Calculated properties

compound; system; method; remark; result
AlH(CH3)I(ads) → AlHI(ads) + CH3(ads) on Al-terminated theta-CuAl2(001); -; r²SCAN+rVV10//rev-vdW-DF2; the same calculation in rev-vdW-DF2 missed its lab check; "intrinsic activation energy of the surface step, from the adsorbed reactant 0.54 eV; apparent activation barrier, referenced to the gas-phase reactant -1.52 eV"
dissociation of adsorbed SiCl2I2 into SiClI2* and Cl* on Si-terminated NbSi2(10-12); -; rev-vdW-DF2; "this method missed its lab check; only an estimate, as no saddle converged"; "intrinsic activation energy of the surface step, from the adsorbed reactant 0.22 eV; apparent activation barrier, referenced to the gas-phase reactant -0.47 eV"
Ru(CH3C(CH2)CH3)Cl(CO)3* dissociation to RuCl(CO)3* and CH3C(CH2)CH3* on Al-terminated RuAl(100); -; RPBE//rev-vdW-DF2; only an estimate, as no saddle converged; intrinsic activation energy of the surface step, from the adsorbed reactant 0.12 eV
elementary step cyclo[C(CH2CH3)CH2CH2CH2CH2]* → cyclo[C(CH2CH3)CH2CH2CH2CH]* + H* on the Ni(111) surface; -; RPBE//rev-vdW-DF2; -; intrinsic activation energy of the surface step, from the adsorbed reactant 0.61 eV
*CH3CH(CH3)NC(CH3)NC(CH2)CH3 → *CH3CH(CH3)NC(CH3)NC(CH)CH3 + *H on the Co/Si-terminated CoSi(100) facet; -; rev-vdW-DF2; this method missed its lab check; intrinsic activation energy of the surface step, from the adsorbed reactant 1.28 eV
reaction HMe-amd* → Me-amd* + H* on Cu(111); HMe-amd: N,N'-dimethylacetamidine, Me-amd: N,N'-dimethylacetamidinate; rev-vdW-DF2; this method missed its lab check; "intrinsic activation energy of the surface step, from the adsorbed reactant 0.82 eV; apparent activation barrier, referenced to the gas-phase reactant -0.18 eV"
WO2* dissociation to WO* + O* at the (110) surface of tungsten; -; RPBE//rev-vdW-DF2; -; "intrinsic activation energy of the surface step, from the adsorbed reactant 1.16 eV; apparent activation barrier, referenced to the gas-phase reactant -4.18 eV"
BF2* dissociation to BF* + F* at the (111) surface of molybdenum; -; rev-vdW-DF2; this method missed its lab check; intrinsic activation energy of the surface step, from the adsorbed reactant 0.43 eV
surface reaction SiF3N(CH3)2* → SiF2N(CH3)2* + F* on the Si-terminated PtSi(011) surface (axes b < a < c); -; r²SCAN+rVV10//rev-vdW-DF2; the same calculation in rev-vdW-DF2 missed its lab check; "intrinsic activation energy of the surface step, from the adsorbed reactant 0.47 eV; apparent activation barrier, referenced to the gas-phase reactant -0.62 eV"
elementary step SiF4* → SiF3* + F* on the Ru/Si-terminated (110) surface of RuSi in the CsCl structure type; -; r²SCAN+rVV10//rev-vdW-DF2; "the same calculation in rev-vdW-DF2 missed its lab check; DFT didn't follow the whole path"; "intrinsic activation energy of the surface step, from the adsorbed reactant 0.93 eV; apparent activation barrier, referenced to the gas-phase reactant 0.66 eV"
CH3NH(ads) → CH3(ads) + NH(ads) on mixed-terminated (Hf/N) HfN(100); -; RPBE//rev-vdW-DF2; the program warned about an electronic state; intrinsic activation energy of the surface step, from the adsorbed reactant 2.12 eV
the reaction Ti(C2H5)Cl3* → TiCl3* + C2H5* on Al-terminated γ-TiAl(110); -; rev-vdW-DF2; this method missed its lab check; intrinsic activation energy of the surface step, from the adsorbed reactant 0.67 eV
CH3NHCHCH2* dissociation to CH3NHCCH2* + H* at the (0001) surface of ruthenium; -; rev-vdW-DF2; this method missed its lab check; "intrinsic activation energy of the surface step, from the adsorbed reactant 0.33 eV; apparent activation barrier, referenced to the gas-phase reactant -1.77 eV"
CFC(O)O* dissociation to CC(O)O* + F* at the (111) surface of iridium; -; optB88-vdW//rev-vdW-DF2; the same calculation in rev-vdW-DF2 missed its lab check; intrinsic activation energy of the surface step, from the adsorbed reactant 0.55 eV
surface reaction CH3CH* → CH3C* + H* on the Si-terminated IrSi(011) surface (axes b < a < c); -; rev-vdW-DF2; this method missed its lab check; intrinsic activation energy of the surface step, from the adsorbed reactant 1.13 eV
decomposition of surface-bound CH3CHCH2 to surface-bound CH2CHCH2 and H on Rh(111) with 9.9 coadsorbed CO per nm²; slab area 1.01 × 10⁻¹⁴ cm² per cell; RPBE//rev-vdW-DF2; the reactant is unbound in this method, so this means little; intrinsic activation energy of the surface step, from the adsorbed reactant 0.44 eV